We ran PBEsol ΔSCF on r²SCAN+rVV10 geometries on a surface Ti atom (bonded to 5 O, and to O of the adsorbate; 0.7 Å below the adsorbate-free surface's top heavy atom) beside intact adsorbed hexafluoroacetylacetone (enol) on bare anatase TiO2(101) (coverage 0.86 per nm²) (remark: its lab check passed, but had no case like this; at best metastable, as a reacted form is lower; less sure, as electrons probably drifted into a level that the hole pulls down; less sure for a transition metal in a compound) and found that its core-level Ti 2p3/2 binding-energy shift (relative to the substrate's own line) is -0.05 eV.